Computed values

When Sc2Ge2Se2S3 (P3m1) is calculated with LDA (VWN), the mean electron effective mass is 0.28 m_e.
We ran DFT (PBEsol) on an intermetallic Zr3Ga2(1 0 0) slab (P4/mbm) (3.6 Å thick film) and found that its surface energy is 2.21 J/m2.
We ran HSE06@PBE on a sheet of Janus SnSSe (P3m1) (4 layers) (remark: doubtful) and found that its electron affinity is 5.77 eV.
We ran DFT (PBE) on silver subfluoride (Ag2F) (P-3m1) and found that its density of states within about 0.2 eV of the Fermi level is 0.119 states/eV per atom.
When a (1 0 0)-oriented surface of indium gallium arsenide (In4GaAs5) (Imm2) (8.6 Å thick film) is calculated with SCAN, the electron affinity is 4.09 eV.
When Sn2SiC (R3m) is calculated with DFT-LDA, the formation energy is 0.57 eV/atom.
When neutral Li on the Ga site in lithium gallium aluminum telluride (Li2GaAlTe4) (I-4) (supercell of 32 atoms) is calculated with DFT (PBE), the mean outward shift of the defect site's first shell of neighbours is 0.088 Å and the largest shift of a host atom is 0.124 Å.
When a (11-20)-oriented surface of tantalum niobium carbide (TaNbC) (P3m1) (6.2 Å thick film) is calculated with DFT (PBEsol), the density of states within about 0.2 eV of the Fermi level is 0.922 states/eV per atom.
We ran DFT (PBEsol) on Cs2SnBr3Cl3 (Fmm2) (remark: doubtful) and found that its hole mass (harmonic mean over directions) is 1.049 m_e.
We ran DFT (PBEsol) on lithium indium cobalt oxide (Li3InCo2O6) (C2/m) and found that its volume is 8.9 Å³/atom.
We ran DFT (PBE) on NaAgSc2Te3Se (P4/mmm) (remark: doubtful: the cell and its end members may not have kept one structure) and found that its energy of mixing from NaAgSc2Te4 and NaAgSc2Se4 in the P4/mmm structure is 14.49 meV/atom.
When the (100) surface of Au3CuSn4 (C2/m) (5.4 Å film) is calculated with PET-OMAD-S (machine-learned potential), the surface energy is 0.97 J/m2.